Computed values

Crystal; Space group; Method; Result
ZrTi2Al2; P4/mbm; DFT (r2SCAN); "PDOS(E_F) of zirconium 4d orbitals per eV per atom of Zr 0.87; PDOS(E_F) of titanium 3d orbitals per eV per atom of Ti 0.93; PDOS(E_F) of aluminum 3p orbitals per eV per atom of Al 0.17"
Rh2CrSn; #123; DFT (r2SCAN); "PDOS(E_F) of rhodium 4d orbitals per eV per atom of Rh 0.60; PDOS(E_F) of chromium 3d orbitals per eV per atom of Cr 0.59; PDOS(E_F) of tin 5s orbitals per eV per atom of Sn 0.12; PDOS(E_F) of tin 5p orbitals per eV per atom of Sn 0.075"
Y3MgAu2; P4/mmm; DFT (r2SCAN); "PDOS(E_F) of yttrium 4d orbitals per eV per atom of Y 0.88; PDOS(E_F) of gold 5d orbitals per eV per atom of Au 0.083"
Sr2MnGeSe5; #36; r²SCAN+rVV10; "PDOS(E_F) of strontium 4d orbitals per eV per atom of Sr 0.020; PDOS(E_F) of manganese 3d orbitals per eV per atom of Mn 0.13; PDOS(E_F) of germanium 4s orbitals per eV per atom of Ge 0.072; PDOS(E_F) of germanium 4p orbitals per eV per atom of Ge 0.056; PDOS(E_F) of selenium 4p orbitals per eV per atom of Se 0.11"